Simulation summary

Crystal	Space group	System	Theory	Density of states within about 0.2 eV of the Fermi level [states/eV per atom]	Mean Fermi velocity [10⁵ m/s]
CuO	P42/mmc	-0.75% biaxial strain in the (001) plane	r2SCAN meta-GGA	0.557	2.939